aqueous conversion of [TiCl2(H2O)4]⁺ (octahedral, doublet) to [TiCl2(H2O)5]⁺ (pentagonal bipyramidal, doublet), reaction balanced with liquid water
functional: r2SCAN-D4/SMD//B3LYP-D4 with no outer waters
remark: not checked against measurements
standard Gibbs energy change at 25 °C: 31.5 kJ/mol

SiN(ads) → N(ads) + Si(ads) on CoSi(100) (Co/Si termination)
functional: harmonic transition-state theory on r2SCAN+rVV10//rev-vdW-DF2
remark: the same calculation in rev-vdW-DF2 missed its lab check on barriers; the saddle has no imaginary mode on a rigid slab; the slab's lower magnetic state isn't used
log10 of the forward rate coefficient in s⁻¹ at 200 °C: 2.6
log10 of the forward rate coefficient in s⁻¹ at 300 °C: 4.4
log10 of the forward rate coefficient in s⁻¹ at 400 °C: 5.6

CsCl-type SrCd, r²SCAN geometry
functional: r2SCAN
average carrier speed at the Fermi level: 7.61 ×10⁵ m/s

In-Ga-Zn oxide (amorphous, 3:1:1 metal atomic ratio), O atom (neighbours Ga at 1.89 Å (which has 5 O), In at 2.03 Å (4 O), In at 2.17 Å (5 O); 2.61 Å from the defect) at an O vacancy (charge +2; the missing O was bonded to 4 In; nearest metals In at 2.4 Å, Ga at 2.4 Å, In at 2.6 Å, In at 2.7 Å and In at 2.7 Å)
functional: r2SCAN with half a core hole
remark: such values missed their lab check; a learned potential made the glass; the structure isn't a minimum in HSE06
chemical shift of the O K absorption edge onset vs. the same atom with the defect absent: -0.33 eV
O K-edge XANES centroid shift (same atom, with defect minus without): -0.26 eV

underdense amorphous InGaZnO$_{4}$ of density 5.24 g/cm³, Ga atom (bonded to 4 O; 3.82 Å from the defect) at interstitial H (charge +1; as a hydroxyl; nearest metals Ga at 2.4 Å, In at 2.6 Å, Zn at 3.2 Å, Zn at 3.4 Å and Ga at 3.8 Å)
functional: r2SCAN
remark: not checked against measurements; a learned potential made the glass; the structure isn't a minimum in HSE06; without the cell's charged background, about 0.2 eV higher per unit of positive charge; with the core hole its sign may differ
Ga 1s BE shift (initial state only) vs. mean Ga BE of the defect-free film: 0.17 eV
initial-state Ga 1s core-level shift (CLS) from the same atom's binding energy in the pristine structure: 0.04 eV

OH adsorbed on hydroxylated monoclinic HfO2(-111), with 2.3 terminal OH and 2.3 bridging OH per nm², adsorbed without dissociation, 0.76/nm²
functional: r2SCAN+rVV10
E$_{def}$,surf: 2.69 eV
deformation energy of the adsorbate: 0.00 eV
adsorbate-surface interaction energy E$_{int}$ at the adsorbed geometry: -4.47 eV
dispersion component of the adsorption energy from the nonlocal correlation functional: -0.17 eV
zero-point vibrational energy difference upon adsorption: 0.16 eV
highest harmonic wavenumber of the adsorbate: 3795 1/cm

polar orthorhombic (Pca21) HfO$_{2}$ with Ti on 6.25% of the cation sites, (111) film, -3% biaxial strain, one Hf$_{30}$Ti$_{2}$O$_{64}$ SQS, lowest-barrier unconstrained switching path found, 32 f.u.
functional: r2SCAN
remark: not checked against measurements; the path passes a structure below both polar states
energy barrier to polarisation reversal, ΔE$_{b}$: 18.4 meV per formula unit

amorphous Al2O3 with 7.2 OH per nm², F atom (bonded to Al of the surface) of reacted SF4 (split into F2OS (with O from the slab, with no bond to the surface), HF (with H from the slab, with no bond to the surface) and F (on Al)), coverage 0.90 per nm²
functional: PBEsol ΔSCF on r2SCAN+rVV10 geometries
remark: not checked against measurements; one small patch, and a learned potential made the glass; the surface is metastable, as it has a lower form; other products may be lower
F 1s binding energy shift relative to the average over inequivalent F atoms bonded to S in gas-phase SF$_{4}$: -3.93 eV